Calculated properties

[HSE06 ΔSCF on r²SCAN+rVV10 geometries] TiO2(101) (anatase, clean surface), surface Ti atom (bonded to 3 O, and to N of the adsorbate; 0.9 Å above the adsorbate-free surface's top heavy atom) beside the adsorbed product of the step Hf(NMe2)3* → Hf(NMe2)2* + NMe2* (earlier: Hf(NMe2)4 dissociates at its bond to NMe2), θ = 0.86 nm⁻² (remark: its lab check passed, but had no case like this; its calibration, in a metal, may not carry over; the product may have lower forms; less sure, as electrons probably drifted into a level that the hole pulls down; less sure for a transition metal in a compound): core-level Ti 2p3/2 binding energy (from the vacuum level of the adsorbate-free surface, calibrated to one measured line) = 462.38 eV
[PBEsol ΔSCF on r²SCAN+rVV10 geometries] clean TiN(100), surface Ti atom (bonded to H and 5 N; level with the adsorbate-free surface's top heavy atom) beside the adsorbed product of the step NH3 → NH2* + H* (NH3 dissociates at a bond to H), θ = 0.86 nm⁻² (remark: its lab check passed, but had no case like this; the program warned about the relaxation's electronic state; its calibration, in a metal, may not carry over; the product may have lower forms): core-level Ti 2p3/2 binding energy (from the Fermi level, calibrated to one measured line) = 454.86 eV